crystal	space group	theory	cell length a [angstrom]	length of lattice vector b [angstrom]	unit cell dimension c [angstrom]	mass density [g/cm³]	mean nearest-neighbour (NN) spacing [angstrom]
orthorhombic Zr2ZnN	Cmcm	r²SCAN	3.285	17.11	4.441	6.965	2.331